{"compound": "a-InGaZnO₄ (cooled at 270 K/ps) with interstitial O", "system": "charge -2, as an oxide ion, with O bonded to Ga at 1.89 Å, Ga at 1.93 Å, Ga at 1.98 Å", "method": "DFT (r2SCAN)", "remark": "a learned potential made the glass", "highest harmonic vibrational frequency of the defect atoms (host fixed) [cm^-1]": 622, "Bader charge of that O [e]": -1.34}
{"compound": "gas-phase reaction GeMe3I → GeMe3 + I", "method": "PBE0-D3(BJ)", "initial-state Ge-I bond length for the ligand that is lost [Å]": 2.548, "total Wiberg-Mayer bond order to the leaving ligand": 0.90, "reciprocal of the compliance constant of the bond that breaks [N/m]": 149, "QTAIM charge of the leaving ligand in the reactant [e]": -0.46, "electronic dissociation energy to frozen fragments [kJ mol⁻¹]": 344}
{"compound": "a free-standing (010) film of 2 cation layers cut from antipolar orthorhombic (Pbca) Hf0.5Zr0.5O2", "system": "indexed on a 10.0 × 5.2 × 5.1 Å cell, Hf and Zr in alternate planes, bare", "method": "HSE06 on r2SCAN+rVV10 geometries", "remark": "not checked against measurements; the film left that phase as it relaxed, and what it became depends on the search", "surface excess energy per unit area relative to the parent crystal, averaged over both sides [J m⁻²]": 1.204, "total energy relative to the bulk m-phase (P21/c) [meV per cation]": 1009.0, "unsigned vacuum potential jump ΔV_vac between opposite faces [eV]": 0.04}
{"compound": "amorphous In-Ga-Zn oxide (In:Ga:Zn = 1:2:1)", "system": "Ga atom (bonded to 4 O at 1.79 to 1.90 Å) (the higher in coupling of 2 such), defect-free, quenched sample 1", "method": "r2SCAN with semicore states", "remark": "such values missed their lab check; a learned potential made the glass; the sign means little, as η is near 1", "C_Q (e²qQ/h) of ⁷¹Ga [MHz]": 33.6}
{"compound": "β-Si3N4(0001) with 6.0 NH2 and 6.0 NH per nm²", "system": "band of the symmetric Si-N stretch of NH bonded to two Si (mixed with the rock of CH3 bonded to Si; symmetric Si-C stretch of CH3 bonded to Si; one mode per cell) at the reacting site after the step N-H* + SiMe2(NMe2)2 → N-SiMe2(NMe2)* + HNMe2, 1.5 nm² cell", "method": "rev-vdW-DF2", "remark": "such values missed their lab check in r2SCAN+rVV10; the product may have lower forms; less sure, as it couples to atoms that were held", "harmonic frequency [cm^-1]": 687}
{"compound": "gaseous LaH(NHMe)2⁺", "system": "doublet, rearranged, cation of: hydridobis(methylamido)lanthanum", "method": "ωB97X-D3(BJ)", "Hirshfeld charge q(La) [e]": 0.77, "Hirshfeld spin on La": 0.94}
{"compound": "SiC", "space_group": "F-43m", "system": "Si vacancy at the Si core of the Lomer edge dislocation, Burgers vector 1/2⟨110⟩, line along ⟨110⟩, glide plane (001), core structure: 5/7 ring, one defect per 12.3 Å of line", "method": "DFT (r2SCAN)", "remark": "not checked against measurements; the crystal between the cell's cores is strongly sheared; a neighbour fills the vacancy at the core or in the bulk", "charge transition level ε(+2/+1) at the dislocation core, relative to the bulk VBM [eV]": 0.65, "charge transition level ε(+1/0) at the dislocation core, relative to the bulk VBM [eV]": 1.39, "(+2/+1) transition level above the bulk valence band maximum for the defect in bulk material [eV]": 1.03, "(+1/-1) transition level above the bulk valence band maximum for the defect in bulk material [eV]": 1.50}
{"compound": "MnO₃⁺ (rearranged) + Cl + 2e⁻ channel in the electron ionization of gas-phase MnO₃Cl", "method": "r2SCAN-D4//ωB97X-D3(BJ)", "remark": "not checked against measurements; the double hybrid and the other functionals disagree", "thermochemical threshold at 0 K [eV]": 14.19}